Calculated properties

Within DFT (r2SCAN), Al<sub>2</sub>Ga<sub>7</sub>Ta<sub>3</sub> in C2/m is found to have a magnetic moment per atom of 0.00 μ_B/atom. Within r2SCAN+rVV10, Ti<sub>12</sub>GeW<sub>2</sub>O<sub>32</sub> in Fmmm is found to have a magnetic moment per atom of 0.00 μ_B/atom. ScInSiO5 in Pnma was studied in hybrid DFT (HSE06), where its magnetic moment per atom equals 0.00 μ_B/atom. ZnCdHg<sub>2</sub>Te<sub>4</sub> in R3m was studied in r2SCAN+rVV10, where its magnetic moment per atom equals 0.00 μ_B/atom.